Calculated properties

PBEsol gives KSr2O6I [R-3] a volume of 15 Å³/atom.